When a-In-Si-Zn-O (In:Si:Zn = 3:1:2) containing an H_i defect (realization no. 4 of the 145-atom cell) is calculated with r2SCAN + transition-state theory (remark: a learned potential made the glass; the activation energy is too high, to judge by measurements on In-Ga-Zn oxides), the log10 of the defect's diffusivity in cm²/s (charge +1, at 100 °C) is -17.1, the log10 of the defect's diffusivity in cm²/s (charge +1, at 200 °C) is -13.8, the log10 of the defect's diffusivity in cm²/s (charge +1, at 300 °C) is -11.6 and the log10 of the defect's diffusivity in cm²/s (charge +1, at 400 °C) is -10.1.
When Ar diffusion along the Σ5(310)[001] STGB in fcc Rh is calculated with DFT-PBEsol (remark: the same calculation in r2SCAN missed its lab check), the energy of the substitutional Ar above the most stable state of Ar there is 0.00 eV, the energy of the pair of substitutional Ar and a vacancy on Rh sites above the most stable state of Ar there is 0.16 eV and the energy of the Ar interstitial or interstitialcy above the most stable state of Ar there is 0.98 eV.
When the fluorine interstitial in bromellite (BeO) (q = -1) is calculated with r2SCAN + T-matrix (remark: not checked against measurements; the defect's scattering is probably a little low; a charged defect's resonance can depend on the cell's size), the lowest resonant phonon-scattering frequency (sharp or broad, from the scattering phase shifts) is 6.9 THz.
When the 8-formula-unit SrTiO<sub>3</sub> perovskite supercell with 1 Ba substituted for Sr and 1 Zr for Ti (one quasi-random cell, stress-free, space group R3, pseudocubic axes a ≤ b ≤ c) is calculated with DFT (LDA) (remark: not checked against measurements; the cell is polar, so this may be a frozen ferroelectric's response; omits the quantum motion that keeps real SrTiO3 non-polar; includes local shifts around the defects), the ionic polarization from formal charges is 14.9 μC/cm².
When an O atom (neighbours Zn at 1.90 Å (which has 3 O), Zn at 2.01 Å (4 O), Zn at 2.02 Å (4 O), Zn at 2.04 Å (4 O); 2.41 Å from the defect) at an O vacancy (charge +2; the missing O was bonded to 4 Zn; nearest metals Zn at 1.9 Å, Zn at 2.1 Å, Zn at 2.4 Å, Zn at 2.9 Å and Zn at 2.9 Å) in amorphous In-Zn oxide (In:Zn = 1:3) (1 eV broadening, energy scale calibrated to ZnO's measured peak) is calculated with r2SCAN with a full core hole (remark: such values missed their lab check; a learned potential made the glass), the onset of the O K-edge absorption (where the cross-section reaches 0.25 Mb) is 531.96 eV, the centroid of the O K-edge absorption (over 528 to 548 eV) is 538.64 eV, the peak energy of the O K-edge absorption (1st of 3 peaks) is 534.7 eV, the peak energy of the O K-edge absorption (2nd of 3 peaks) is 539.8 eV and the peak energy of the O K-edge absorption (3rd of 3 peaks) is 542.6 eV.
When the reaction TiCp2* + H* → Ti(Cp)* + CpH* on Si-terminated C49-TiSi2(021) (axes a < c < b) is calculated with harmonic transition-state theory on RPBE//rev-vdW-DF2 (remark: the surface itself rearranges; the saddle is only one stage's, and another may be higher; DFT didn't follow the whole path), the log10 of the forward rate constant in s⁻¹ (200 °C, per site at unit coverages) is 2.7, the log10 of the forward rate constant in s⁻¹ (300 °C, per site at unit coverages) is 4.4 and the log10 of the forward rate constant in s⁻¹ (400 °C, per site at unit coverages) is 5.7.
We ran rev-vdW-DF2 on NH<sub>3</sub>* + Cl* → NH<sub>2</sub>* + HCl* on Al/Cu-terminated θ-CuAl<sub>2</sub>(101) and found that its N-H distance in the transition state (breaking bond) is 1.82 Å, its H-Cl distance in the transition state (forming bond) is 1.35 Å, its magnitude of the transition state's imaginary frequency (rigid slab) is 133 cm-1, its net Bader charge on the adsorbate in the transition state is -0.79 e and its zero-point correction to the forward barrier is -0.14 eV.
We ran LAK on r2SCAN geometries on an O atom (bonded to 2 In and 1 Zn; 3.24 Å from the defect) at two interstitial H from a split H2 (charge 0; as one H on metal and a hydroxyl; the metals nearest to either H are In at 1.7 Å, Zn at 2.4 Å, Zn at 2.4 Å, In at 2.8 Å and Zn at 3.4 Å) in amorphous InGaZnO4 of low density (4.75 g/cm³) (remark: such values missed their lab check; a learned potential made the glass; the structure isn't a minimum in HSE06) and found that its quadrupole coupling C_Q of ¹⁷O is 4.18 MHz.
When an In atom (neighbours O at 2.12, 2.12, 2.20, 2.23, 2.27 and 2.30 Å; nearest metal Zn at 2.83 Å) in amorphous mixed oxide of indium, gallium and zinc in the atomic proportions 5:1:6 (quenched structure 5, no defects) is calculated with LAK ΔSCF on r2SCAN geometries (remark: not checked against measurements; a learned potential made the glass), the core-level In 3d binding-energy shift (relative to its element's mean in the defect-free film) is -0.13 eV.
We ran DFT-r2SCAN on BAs:Be (F-43m, [Be] = 2.3×10²¹ cm⁻³, 6.25% of the B sublattice) (ordered neutral dopants, r2SCAN lattice parameters of the pristine host, site symmetry -43m) (remark: not checked against measurements) and found that its mean nearest-neighbor distance of Be is 2.138 Å, its displacement of Be from the lattice site is 0.00 Å and its mean nearest-neighbor distance of the replaced atom in the undoped host is 2.072 Å.
We ran rev-vdW-DF2//r2SCAN+rVV10 on the reaction HF(g) → HF(surface, split or whole) on rearranged form of fluorinated α-Al2O3(1-102), with terminal F and bridging F, after adsorbing 1.6 HF per nm² (simulation cell with a 1.22 nm² cross-section parallel to the surface) (remark: not checked against measurements; a rebuilt layer, which a real surface needn't reach) and found that its mean reaction energy (from zero up to this coverage) is -1.42 eV and its mean reaction energy (from 0.8 per nm² up to this coverage) is -2.10 eV.
We ran RPBE on rescaled r2SCAN geometries on a free-standing [001] NW (diameter 1.54 nm) of HfSi<sub>2</sub> (Cmcm) (modeled as a periodic Hf<sub>14</sub>Si<sub>28</sub> cell of 42 atoms) (remark: this method missed its lab check on elements' work functions; partly reconstructed from the ideal cut) and found that its work function is 4.01 eV.
We ran DFT-r2SCAN on the Σ3 (111)[1-10] symmetric tilt CSL boundary in CsCl-type NiAl with Ni substituted by Ta (solute coverage of one atom per 0.57 nm²) (remark: not checked against measurements) and found that its segregation energy from a substitutional site in bulk NiAl (negative if bound) (most stable site) is -0.72 eV.
When tetragonal HfO<sub>2</sub> (P42/nmc) doped with nitrogen on 3.12% of the anion sites, charge-balanced by oxygen vacancies on 1.56% of the O sites (lattice-matched to the (001) plane of the polar phase at -2% biaxial strain, in its own lowest-energy orientation, Hf<sub>32</sub>O<sub>61</sub>N<sub>2</sub> supercell) is calculated with DFT (LDA) (remark: the same calculation in r2SCAN+rVV10 missed its lab check; the tetragonal cell is distorted, and is tetragonal only on average), the energy relative to the polar Pca21 film is 38.5 meV per formula unit.
When the gas-phase protolysis MoCp2Cl2 + CH3OH → Mo(CH3O)Cp2Cl + HCl is calculated with ωB97X-D3(BJ), the activation entropy at 298 K and 1 bar (from separated reactants, singlet path) is -173.1 J/(mol K) and the zero-point contribution to the activation enthalpy (from separated reactants, singlet path) is 4.1 kJ/mol.
When Si-doped zinc-blende Zn<sub>0.67</sub>Mg<sub>0.33</sub>O (2.08% of cation sites) with 2.08% compensating cation vacancies (relaxed lattice parameters and positions (zero stress), one Zn<sub>30</sub>Mg<sub>16</sub>SiO<sub>48</sub> SQS, no configurational averaging) is calculated with HSE06 on r2SCAN+rVV10 geometries (remark: not checked against measurements), the energy relative to the wurtzite phase is 31.9 meV per formula unit.